DFT results

YCrO4 in I41/amd, (110) surface, 5.0 Å film by r2SCAN meta-GGA -> magnetic moment per atom 0.17 μB per atom
VWO4 in Pmn21, #31, (1 0 0) face, 7.0 Å thick by DFT (PBEsol) (remark: doubtful) -> magnetic moment per atom 0.12 μB per atom
Ni4Pt3 in R-3m, #166, (11-20) face, 4.0 Å thick by r2SCAN meta-GGA -> magnetic moment per atom 0.79 μB per atom
Fe2MnF8 in I-42m, #121, (1 0 1) face, 13.0 Å thick by DFT (PBEsol) (remark: not the ground state) -> magnetic moment per atom 1.23 μB per atom
CoMn2S3O3 in Cm, #8 by rVV10 -> magnetic moment per atom 0.56 μB per atom
TlMoOI4 in C2, #5 by r2SCAN+rVV10 (remark: not the ground state) -> magnetic moment per atom 0.14 μB per atom
PtNi3 in R-3m by DFT-LDA -> magnetic moment per atom 0.55 μB per atom; vs experimental value: Ni0.75Pt0.25 (alloy): saturation moment per atom = 0.44 μB
AuNiPt4 in P4/mmm, #123 by r2SCAN+rVV10 (remark: doubtful) -> magnetic moment per atom 0.35 μB per atom
Rh2FeGe in I4/mmm, #139 by DFT-LDA -> magnetic moment per atom 0.88 μB per atom; vs experimental value: Rh2FeGe (phase not stated): saturation moment per atom = 0.547 μB (77 K, in 3 kOe)
CoPdNi4 in P3m1 by r2SCAN meta-GGA -> magnetic moment per atom 0.84 μB per atom
AlFe2 in I41/amd, #141 by DFT (PBEsol) -> magnetic moment per atom 1.40 μB per atom
Co2PdPt in P-1 by r2SCAN meta-GGA -> magnetic moment per atom 1.21 μB per atom
MnLi2TeO6 in C2, #5, (1 0 0) face, 4.7 Å thick by HISS -> magnetic moment per atom 0.30 μB per atom
Fe3Ni in R-3m, (0001) surface, 6.5 Å film by r2SCAN meta-GGA -> magnetic moment per atom 2.38 μB per atom
CoMn3 in I4/mmm, #139, (1 0 0) face, 8.7 Å thick by DFT (PBEsol) (remark: doubtful) -> magnetic moment per atom 0.33 μB per atom
YMnFeGe2 in I-4m2, (100) surface, 7.8 Å film by HSE06 hybrid DFT -> magnetic moment per atom 1.31 μB per atom
GaAu2Mn in Fm-3m, #225, (1 1 0) face, 6.7 Å thick by HSE06 hybrid DFT -> magnetic moment per atom 1.14 μB per atom
manganese(II) selenide in P63/mmc, #194 by r2SCAN meta-GGA (remark: not the ground state) -> magnetic moment per atom 2.22 μB per atom
Mn3Nb2Ge in P63/mmc, #194 by HSE06 hybrid DFT -> magnetic moment per atom 1.47 μB per atom
MnIrCoPb in Imm2 by DFT (PBEsol) -> magnetic moment per atom 1.26 μB per atom
AlCo2Ta in Fm-3m, #225, (1 1 0) face, 8.3 Å thick by DFT (PBEsol) -> magnetic moment per atom 0.00 μB per atom
Co2Fe3Mn2 in C2/m, #12 by HSE06 hybrid DFT -> magnetic moment per atom 2.85 μB per atom
Ga2Fe3 in R-3m, #166, (11-20) face, 8.1 Å thick by r2SCAN meta-GGA -> magnetic moment per atom 1.53 μB per atom
ZnRh3Cr2 in P4/mmm, #123, (1 1 0) face, 6.3 Å thick by r2SCAN meta-GGA -> magnetic moment per atom 1.03 μB per atom